compound & space group & system & theory & remark & e²qQ/h of ²⁷Al [MHz] & Voronoi spin population of the atom [electrons] \\
\hline
wurtzite AlN & - & N-site S neighboring a vacancy on the N sublattice, charge -1, spin 1/2, about C1 symmetry, nucleus: Al with 3 N at 1.93 to 1.95 Å, 2.91 Å from the atom with the most spin & DD-PBE0 on HSE06 geometries & - & -5.53 & 0.146 \\
θ-Al$_{2}$O$_{3}$ & - & Al-site Mg, charge 0, spin 1/2, on the Al site with 6 O at a mean 1.93 Å, about C1 symmetry, nucleus: Al with 4 O at 1.73 to 1.83 Å, 1.83 Å from the atom with the most spin & PBEsol on HSE06 geometries & HSE06, which gave the structure, may spread the hole too far & 8.05 & -0.002 \\
HfZrO4 & Pc & Al on Hf's site next to Sc on Hf's site, polar orthorhombic phase, Hf and Zr in alternate (001) planes, charge -1, spin 1/2, about C1 symmetry, nucleus: Al with 6 O at 1.91 to 2.01 Å, part of the defect, 1.91 Å from the atom with the most spin & PBEsol on HSE06 geometries & this charge is never the stable one & -4.16 & -0.007 \\